crystal, space group, case, method, VBM depth below vacuum [eV]
Mg2GeSiO6, P21/c, "(010) slab, 5.0 Å film", PBEsol+D3(BJ), 5.91
Mg2Cd3STe4, Imm2, "(100) surface, 4.5 Å film", HSE, 6.29